DFT results

Q: What does PW91 give for tetragonal Mn<sub>7</sub>PtPd<sub>6</sub> [P4/mmm]?
A: The total magnetic moment per atom is 2.2 μ_B/atom.

Task: estimate the DFT-PBEsol result for hexagonal diiron silicide [P6<sub>3</sub>/mmc] (external pressure of 6 GPa).
Answer: total magnetic moment per atom 1.0 μ_B/atom

Q: What does rev-vdW-DF2+U give for NbV3O8 [Cmmm]?
A: The total magnetic moment per atom is 0.3 μ_B/atom.

Task: estimate the PBE+U result for monoclinic Mn<sub>2</sub>NiVO<sub>6</sub> [P2<sub>1</sub>/m].
Answer: total magnetic moment per atom 0.7 μ_B/atom

Q: What does DFT-PBEsol give for orthorhombic Fe<sub>2</sub>Ru<sub>3</sub>Ni<sub>3</sub> [Pmmm] (+1.2% uniaxial deformation along [010])?
A: The total magnetic moment per atom is 0.8 μ_B/atom.

Q: What does DFT-PBE give for tetragonal Co<sub>4</sub>Zr<sub>4</sub>Ge<sub>7</sub> [I4/mmm]?
A: The total magnetic moment per atom is 0.0 μ_B/atom.

Task: estimate the DFT (LDA) result for monoclinic ordered Zr<sub>0.5</sub>Ti<sub>0.5</sub>Cu [Cm] (uniaxial strain ∥ [001]: +1%, transverse dimensions constant).
Answer: total magnetic moment per atom 0.0 μ_B/atom

Q: What does DFT-PBE give for tetragonal Ba<sub>2</sub>RuTaO<sub>6</sub> [P4/mmm]?
A: The total magnetic moment per atom is 0.1 μ_B/atom.

Experimentally, Ni0.75Pt0.25 (alloy) has a saturation moment per atom of 0.44 μB.
Q: What does DFT-PBEsol give for cubic Ni<sub>3</sub>Pt [Fm-3m]?
A: The total magnetic moment per atom is 0.4 μ_B/atom.

Task: estimate the DFT-PBE result for cubic Co<sub>3</sub>AlC [Pm-3m] (at the lattice parameters of Co<sub>3</sub>SnC).
Answer: total magnetic moment per atom 0.4 μ_B/atom

Q: What does DFT-PBEsol give for orthorhombic LiLaVAs<sub>2</sub> [Pmmm] (spins antiparallel between neighbouring (010) planes)?
A: The total magnetic moment per atom is 0.0 μ_B/atom.

Q: What does revPBE give for NbTi3O8 [C2/m]?
A: The total magnetic moment per atom is 0.0 μ_B/atom.

Task: estimate the DFT-PBE result for rhombohedral copper chromium disulfide [R3m].
Answer: total magnetic moment per atom 0.8 μ_B/atom

Task: estimate the DFT-PBEsol result for rhombohedral Co<sub>2</sub>PtNi<sub>2</sub> [R-3m] ((0001) plane strained biaxially by +1.6%, remaining dimensions unchanged).
Answer: total magnetic moment per atom 1.0 μ_B/atom

Task: estimate the DFT (LDA) result for orthorhombic SrMnTiSe<sub>4</sub> [Imma].
Answer: total magnetic moment per atom 0.7 μ_B/atom

Q: What does DFT-r2SCAN give for V5CrO9F3 [Amm2]?
A: The total magnetic moment per atom is 0.6 μ_B/atom.

Task: estimate the DFT-HSE06 result for NiHfO3 [R3c] (on the lattice of NiTiO3).
Answer: total magnetic moment per atom 0.0 μ_B/atom

Q: What does DFT-PBEsol give for LuTiSi2O7 [C2/c]?
A: The total magnetic moment per atom is 0.1 μ_B/atom.

Q: What does DFT-r2SCAN give for tetragonal LiLaVO<sub>4</sub> [P4/nmm]?
A: The total magnetic moment per atom is 0.0 μ_B/atom.

Experimentally, unstrained MnB2 (AlB2 type, P6/mmm) has a saturation moment per atom of 0.0833 μB (bulk magnetic measurements).
Task: estimate the DFT-PBEsol result for hexagonal manganese diboride [P6/mmm] ((0001) plane strained biaxially by +1.6%, remaining dimensions unchanged).
Answer: total magnetic moment per atom 0.0 μ_B/atom

Q: What does DFT-r2SCAN give for Fe3Co4Ni2Si3 [P-3m1]?
A: The total magnetic moment per atom is 1.3 μ_B/atom.

As measured, BiFeO3 (perovskite) has a saturation moment per atom of 0.01 μB (in a saturating field, 5 K, weak ferromagnetism of canted antiferromagnet, epitaxial film, SQUID magnetometry).
Q: What does DFT-PBE give for rhombohedral bismuth iron oxide [R3c] (under biaxial strain of +1.5% in the (0001) plane)?
A: The total magnetic moment per atom is 0.0 μ_B/atom.

Task: estimate the DFT-PBEsol result for tetragonal WCo<sub>3</sub>PtNi<sub>3</sub> [P-4m2].
Answer: total magnetic moment per atom 0.4 μ_B/atom

Measurements on unstrained FeSi (phase not stated) find a saturation moment per atom of 0.1 μB (5 K, disordered alloy, per Fe atom, magnetisation measurements).
Task: estimate the DFT (LDA) result for FeSi [P213] (on the lattice of RuSi).
Answer: total magnetic moment per atom 0.4 μ_B/atom